Simulation summary

Crystal & Space group & Case & Theory & Result \\
\hline
(101̄1) hexagonal SrCO₃ surface & #194 & - & r2SCAN & surface energy 0.3 J/m² \\
triclinic NbScNi₂O₆ & #2 & - & r2SCAN+U & density 5.42 g/cm³; energy above competing phases 29 meV/atom \\
LuHfCo4 & F-43m & - & r2SCAN & density 11.61 g/cm³; energy above competing phases 39 meV/atom; cohesive energy 5.13 eV/atom; states at Fermi level 0.91 per eV per atom \\
SrGa2GeSiO8 & P21/c & - & r2SCAN & density 4.09 g/cm³; energy above competing phases 0 meV/atom; cohesive energy 5.48 eV/atom \\
rhombohedral B₃P₂S & #166 & - & r2SCAN+rVV10 & formation energy -0.4 eV per atom \\
trigonal Sn₃GaAs₅ & #156 & - & r2SCAN+rVV10 & volume 23 Å³ per atom \\
orthorhombic FeCsSiO₄ & #26 & temperature: 300 & Boltzmann equation in PET-OMat, on a structure that the potential relaxed and DFT didn't & mean width of the phonons, as a share of their frequency, at 300 K by the Boltzmann equation in a learned potential 3.60 %; share of the lattice thermal conductivity that is tunnelling between modes at 300 K by the Boltzmann equation in a learned potential 26.00 %; share of the heat-carrying phonons' scattering that is by four-phonon collisions at 300 K by the Boltzmann equation in a learned potential 17.0 %; free path beyond which half of the heat is carried at 300 K by the Boltzmann equation in a learned potential 3.4 nm \\
orthorhombic TlRbI₂Br₂ & #40 & - & HSE06 & calculated least direct gap 3.09 eV; density 3.87 g/cm³; energy above competing phases -6 meV/atom \\
Cs6CaSn8 & Pa-3 & - & HSEsol & net magnetic moment 0.0 μB per atom \\
tetragonal ordered K₀.₅Na₀.₅Ba₀.₅Sr₀.₅Ir₃Ge₃ & #99 & - & r2SCAN & formation energy -0.6 eV per atom \\
orthorhombic Th₂Se₃ & #62 & - & r2SCAN & shear modulus 40 GPa; Young's modulus 102 GPa \\
tetragonal AlMgLaTe₄ & #82 & - & r2SCAN & electronic permittivity by r2SCAN 8.34 \\
rhombohedral SrC₆F₃₆P₂ & #148 & - & DD-r2SCANH with spin-orbit coupling & excess of the least direct gap over the band gap by DD-r2SCANH 0.00 eV \\
triclinic BeMg₄Si₅F₃₀ & #1 & - & G0W0 from r2SCAN, before the exciton & calculated band gap by G0W0, before the exciton 13.33 eV \\
orthorhombic Ir₂CaO₅ & #63 & - & r2SCAN & largest atomic moment 0.37 μB; magnetisation 0.00 T; lead of parallel spins over the best other order -22 meV per magnetic atom \\
Hf2MnAl3 & R-3m & - & r2SCAN & density 8.08 g/cm³; energy above competing phases 9 meV/atom; cohesive energy 4.96 eV/atom; states at Fermi level 0.74 per eV per atom \\